Computed values

With DFT-PBEsol, we obtain for NbCo4Al5 [P4/mmm] a lowest zone-center optical phonon frequency (negative if imaginary) of 98.92 1/cm, a phonon contribution to the basal-plane electrical resistivity at 300 K of 10.42 μΩ-cm, a c-axis resistivity due to electron-phonon scattering at 300 K of 11.83 μΩ-cm, a total EPC strength λ of 0.121 and an electronic MFP λ_e (T = 300 K) of 21.68 nm.

With SevenNet-l3i5 (machine-learned potential), we obtain for Mn4GaC [I422] (remark: not the ground state; doubtful: it relaxed to a cell whose proportions differ from the given one's by over 8%) a lowest zone-center optical phonon frequency (negative if imaginary) of -129.6 1/cm.

With r2SCAN+D3(BJ), we obtain for ZrSnS2Se2 [Pm] (at 6 GPa) a lowest zone-center optical phonon frequency (negative if imaginary) of 60.48 1/cm.

Calculations on calcia (biaxial ε_∥ = -1%, (110) plane) with PBEsol0 yield a lowest zone-center optical phonon frequency (negative if imaginary) of 296.0 1/cm.

With HSE12, we obtain for Ta2Mn2Ir3Rh [Fmmm] a lowest zone-center optical phonon frequency (negative if imaginary) of -81.23 1/cm.

With DFT-r2SCAN, we obtain for Ba2RhVO6 [Fm-3m] a lowest zone-center optical phonon frequency (negative if imaginary) of 134.4 1/cm, an average lattice thermal conductivity at 300 K of 6.560 W/m-K and an isotropic average of the lattice thermal conductivity tensor at 300 K in the absence of isotopic disorder of 6.580 W/m-K.

With DFT-PBEsol, we obtain for CdCo2P2 [I4/mmm] a lowest zone-center optical phonon frequency (negative if imaginary) of 118.1 1/cm.

With DFT-HSE06, we obtain for Ti2TaMo3 [Cmmm] (ε_[100] = +2%, uniaxial) a lowest zone-center optical phonon frequency (negative if imaginary) of 121.6 1/cm.

Calculations on MgSnBr6 [R-3] (biaxial ε_∥ = -1.5%, (0001) plane) with DFT-PBEsol yield a lowest zone-center optical phonon frequency (negative if imaginary) of 47.18 1/cm.

With SevenNet-l3i5 (machine-learned potential), we obtain for BaWF6 [Fm-3m] a lowest zone-center optical phonon frequency (negative if imaginary) of 23.36 1/cm.

With DFT (LDA), we obtain for CdZn3Se3Te [P3m1] a lowest zone-center optical phonon frequency (negative if imaginary) of 26.91 1/cm.

Calculations on Ti2Hf5C7 [R3m] with B3LYP yield a lowest zone-center optical phonon frequency (negative if imaginary) of 42.71 1/cm.

Calculations on SrAg2Se2 [R-3m] with DFT-PBEsol yield a lowest zone-center optical phonon frequency (negative if imaginary) of 66.11 1/cm.

With DFT-HSE06, we obtain for CaCuAsN [P4/nmm] a lowest zone-center optical phonon frequency (negative if imaginary) of 94.99 1/cm.

Calculations on CoAlF6 [R-3] with DFT-PBEsol yield a lowest zone-center optical phonon frequency (negative if imaginary) of 109.7 1/cm.

Calculations on Eu2FeH6 [Fm-3m] (+0.5% biaxial strain in the (001) plane) with DFT-r2SCAN yield a lowest zone-center optical phonon frequency (negative if imaginary) of 103.7 1/cm.

With DFT-PBEsol, we obtain for NbTiMn4 [F-43m] (at the lattice parameters of HfTiMn4) a lowest zone-center optical phonon frequency (negative if imaginary) of 146.2 1/cm.

With DFT-PBEsol, we obtain for Na2SrI4 [C2/m] a lowest zone-center optical phonon frequency (negative if imaginary) of 28.30 1/cm, a mean high-frequency relative permittivity of 3.455 and an isotropically averaged refractive index n(λ → ∞) of 1.859.

With PET-OMAD-S (machine-learned potential), we obtain for KSrRhH6 [F-43m] a lowest zone-center optical phonon frequency (negative if imaginary) of 117.4 1/cm.

With DFT-r2SCAN, we obtain for Ga5P4Sb [R3m] a lowest zone-center optical phonon frequency (negative if imaginary) of 44.32 1/cm, an average lattice thermal conductivity at 300 K of 26.97 W/m-K, a phonon thermal conductivity perpendicular to the c-axis at 300 K of 32.96 W/m-K and an isotropic average of the lattice thermal conductivity tensor at 300 K in the absence of isotopic disorder of 28.07 W/m-K.

In experiments on unstrained CaAl2O4 (P21/c), the refractive index is 1.643 (at 589 nm, single value). With DFT-r2SCAN, we obtain for CaAl2O4 [P21/m] (+1.2% uniaxial strain along [100]) a lowest zone-center optical phonon frequency (negative if imaginary) of 152.3 1/cm, a mean high-frequency relative permittivity of 3.089 and an isotropically averaged refractive index n(λ → ∞) of 1.758.

Calculations on TaVPt2Al2 [P-4m2] with DFT-PBEsol yield a lowest zone-center optical phonon frequency (negative if imaginary) of 113.5 1/cm.

With rVV10, we obtain for HfZrSe2Te2 [P-3m1] (biaxial ε_∥ = -1%, (0001) plane) a lowest zone-center optical phonon frequency (negative if imaginary) of 22.22 1/cm.

Calculations on Cu2Al [C2/m] (at the lattice parameters of Ag2Al) with PET-MAD-S 1.6 (machine-learned potential) yield a lowest zone-center optical phonon frequency (negative if imaginary) of 52.76 1/cm.